orthorhombic TiHfN2Cl2 (Pmm2, orthorhombic) | MACE-MPA-0 (machine-learned potential) (remark: doubtful: it includes the strain energy of another functional's geometry) | E_form: -1.76 eV/atom
(11-20)-oriented rhombohedral NbZrBSi surface (R3m, rhombohedral), film 5.1 angstroms in thickness | PET-OMat-S (machine-learned potential) | surface energy σ: 2.23 J m⁻²
tetragonal CaBaF2Cl2 (P4mm, tetragonal) | DFT-LDA | lattice parameter along the a axis: 4.038 Å | unit-cell edge length c: 6.887 Å
c-Hf3N4, O-for-N substitution, 1 of 16 replaced | DFT (PBE) | substitution energy E_sub: -1.83 eV
(11-20)-oriented rhombohedral Al2O3 surface (R-3, rhombohedral), film 7.2 angstroms in thickness | PBE0@PBE | ionization energy: 8.99 eV
monoclinic Ge3Si4 (Cm, monoclinic), P-for-Si substitution (site 3 of 8), with 6.25% phosphorus | r2SCAN meta-GGA | lattice parameter along the a axis: 12.91 Å | lattice constant b: 3.924 Å | unit-cell edge length c: 11.68 Å | mean dopant-site bond length (CN = 4): 2.393 Å | relative change in volume per atom: -0.473 %
trigonal Cd2SSe (P3m1, trigonal) | GLLB-SC | calculated energy band gap: 1.77 eV
(001)-oriented orthorhombic FeTaP surface (Pnma, orthorhombic), film 10.3 angstroms in thickness | DFT (PBEsol) (remark: doubtful) | DOS within ~0.2 eV of EF: 0.813 states/eV per atom
4H-SnS2, nanosheet, 4-layer-thick film | DFT-LDA | hole effective mass (harmonic mean over directions): 1.690 m₀
hexagonal Mn3Ge (P6_3/mmc, hexagonal) | DFT (PBEsol) | E_form: -0.08 eV/atom
rhombohedral Be2PI (R3m, rhombohedral), nanosheet, 2-layer-thick film | r2SCAN+D3(BJ)-ATM | energy of cleavage: 0.35 J m⁻²
M'-YTaO4 (P2/c), (010) surface, 16.3 Å film | HSE06@PBE | ionization energy: 8.84 eV